DFT results

| compound | system | theory | remark | result |
|---|---|---|---|---|
| low-density a-InGaZnO4 model with ρ = 5.24 g·cm⁻³ | O atom (of a hydroxyl; neighbours Ga at 1.89 Å (which has 4 O), Zn at 1.97 Å (4 O); H at 0.966 Å; 0.97 Å from the defect) at an O vacancy holding two H (charge +2; as one H on metal and a hydroxyl; the missing O was bonded to 2 Ga and 1 Zn; nearest metals Ga at 1.7 Å, Ga at 1.9 Å, In at 4.0 Å, Ga at 4.0 Å and Zn at 4.2 Å) | DFT-r2SCAN | such values missed their lab check; a learned potential made the glass | ¹⁷O QCC (C_Q) 7.70 MHz; quadrupolar asymmetry 0.75 |
| methylated amorphous SiO2 (a model of SiOCH), with 2.8 Si-CH3 and 1.4 OH per nm² | H2 adsorbed on a full inhibitor layer of hexamethyldisilazane (bound by SiMe3(NHSiMe3) + H* → SiC3H9* + SiC3H11N; 0.7 per nm²), 1.45 nm² cell | r²SCAN+rVV10 | this method missed its lab check on layers' densities and losses; one patch of a glass that a learned potential made; the slab may have a lower form | E_ads of the molecule (negative = bound) -0.07 eV |